Computed values

* SeO4 in C2/c: B3LYP (remark: not the ground state; doubtful) calculated band gap 1.7 eV
* tetragonal Ag₄CuAuV₂Te₈ in No. 119: PBE0 calculated band gap 1.8 eV
* monoclinic PbLaFeSnO₆ in No. 7: CAM-B3LYP (remark: not the ground state) magnetic moment 0.5 μB per atom
* orthorhombic La₂Co₄SiGeN₂ in No. 38, spin-unpolarized: BEEF-vdW (remark: doubtful: it includes the strain energy of another functional's geometry) energy relative to the ferromagnetic start 13.67 meV per Co atom